We ran TASK on r2SCAN geometries on Mn-substituted β-Ga2O3 (C2/m, Mn on Ga sites, Mn/(Mn+Ga) = 4.17 at.%, 1.6×10²¹ cm⁻³) (neutral dopant in a periodic supercell, site coordinated by 6 O, undoped r2SCAN lattice parameters, C_s site symmetry, without SOC) (remark: not checked against measurements; another form is close in energy, and other methods may prefer it) and found that its centroid of the lowest minority-spin Mn d-derived conduction-band level above the VBM is 5.22 eV, its onset of the lowest minority-spin Mn d-derived states in the conduction band above the VBM is 5.05 eV, its upper band edge of the lowest minority-channel Mn d state in the conduction band relative to the VBM is 5.38 eV, its filling of the lowest minority-spin Mn d level in the conduction band is 0.0 % and its manganese share of the lowest minority-spin Mn d band in the conduction band is 89 %.